Simulation summary

When Ca2O6ScV (space group #123) is calculated with PBEsol, the volume per atom is 12 Å^3/atom. We ran PET-OMat-S (machine-learned potential) on As4Cd2GeSn (space group #40) and found that its volume per atom is 28 Å^3/atom. When Cd2SeTe (space group P-4m2) (+3% uniaxial strain along [100]) is calculated with PBEsol, the volume per atom is 31 Å^3/atom. We ran r²SCAN on Al2Ca3P4 (space group #15) and found that its volume per atom is 22 Å^3/atom. We ran r²SCAN+rVV10 on Au8Li (space group #139) and found that its volume per atom is 17 Å^3/atom. When CrMo5 (space group #12) is calculated with r²SCAN, the volume per atom is 15 Å^3/atom. When WV2C (space group Cmcm) is calculated with r²SCAN, the volume per atom is 11 Å^3/atom. We ran PBEsol on As3Fe4PSe4 (space group #2) (P-1 atomic arrangement with 50% mixed pairs) and found that its volume per atom is 15 Å^3/atom. We ran PET-OMAD-S (machine-learned potential) on MoO12Sb6 (space group #148) and found that its volume per atom is 15 Å^3/atom. When Nb10Si7 (space group #162) is calculated with r²SCAN, the volume per atom is 16 Å^3/atom. When S4SnTe (space group #2) (P-1 atomic arrangement with 58% mixed pairs) is calculated with r²SCAN+D3(BJ), the volume per atom is 24 Å^3/atom. When AlMo3Nb3Ta (space group #146) (-1.5% equibiaxial strain in (11-20)) is calculated with r²SCAN, the volume per atom is 17 Å^3/atom.